[r2SCAN+rVV10] diethylzinc on a clean palladium (111) surface, coverage 0.95 per nm², reacted: split into ZnC2H5 (on Pd) and C2H5 (on Pd), 1 Zn-C bond opened: non-local dispersion part of the adsorption energy = -0.59 eV
[r2SCAN+rVV10] Mo(C6H6)2 adsorbed on hydroxylated anatase TiO2(001), with 4.7 terminal OH per nm², coverage 0.78 per nm², intact (remark: the gap nearly closes, so it's sensitive to the cell and method; the real surface's reconstruction is left out): non-local dispersion part of the adsorption energy = -0.50 eV
[r2SCAN+rVV10] HF adsorbed on hydroxylated α-Al2O3(1-102), with 4.1 terminal OH and 4.1 bridging OH per nm², coverage 0.82 per nm², reacted: split into F (on Al) and H (on O), 1 F-H bond opened: non-local dispersion part of the adsorption energy = -0.12 eV
[r2SCAN+rVV10] SOCl2(ads) on clean Ru(0001), coverage 0.99 per nm², reacted: split into SO (on Ru) and 2 × Cl (on Ru), 2 S-Cl bonds opened: non-local dispersion part of the adsorption energy = -0.63 eV
[r2SCAN+rVV10] Zr(NMe2)4 adsorbed on bare rutile SnO2(110), molecular adsorbate, areal density 0.78 nm⁻² (remark: the gap nearly closes, so it's sensitive to the cell and method): non-local dispersion part of the adsorption energy = -1.24 eV
[r2SCAN+rVV10] atomic Cl adsorbed on β-Si3N4(0001) with 6.0 F and 6.0 NH per nm², 0.67/nm² coverage (remark: the gap nearly closes, so it's sensitive to the cell and method): non-local dispersion part of the adsorption energy = -0.15 eV, change in zero-point energy upon adsorption = 0.02 eV, highest harmonic vibrational frequency of the adsorbate = 117 cm^-1
[r2SCAN+rVV10] GaAs(110) with one OH on each top Ga and one H on each top As, with adsorbed HCl, coverage 0.74 per nm², reacted: split into Cl (on Ga) and OH2 (with OH from the surface, unbound), 1 Cl-H bond opened (remark: the surface is metastable, as it has a lower form): non-local dispersion part of the adsorption energy = -0.14 eV
[r2SCAN+rVV10] XeF2(ads) on clean W(110), coverage 0.88 per nm², reacted: split into Xe (on W) and 2 × F (on W), 2 Xe-F bonds opened: non-local dispersion part of the adsorption energy = -0.34 eV
[r2SCAN+rVV10] H adatom on clean GaSb(110), 0.63/nm² coverage (remark: a self-trapped state could be lower; the gap nearly closes, so it's sensitive to the cell and method): non-local dispersion part of the adsorption energy = -0.02 eV, change in zero-point energy upon adsorption = 0.18 eV, highest harmonic vibrational frequency of the adsorbate = 1888 cm^-1
[r2SCAN+rVV10] HCl on an initially clean (100) surface of ZrN, coverage 0.73 per nm², reacted: split into Cl (on Zr) and H (on Zr), 1 Cl-H bond opened (remark: the program warned about an electronic state): non-local dispersion part of the adsorption energy = -0.09 eV
[r2SCAN+rVV10] clean p(2×2) Ge(100) with tilted (buckled) surface dimers and adsorbed ClF3, coverage 0.78 per nm², reacted: split into Cl (on Ge) and 3 × F (on Ge), 3 Cl-F bonds opened: non-local dispersion part of the adsorption energy = -0.15 eV
[r2SCAN+rVV10] Br2(ads) on clean Co(0001), coverage 1.19 per nm², reacted: split into 2 × Br (on Co), 1 Br-Br bond opened: non-local dispersion part of the adsorption energy = -0.41 eV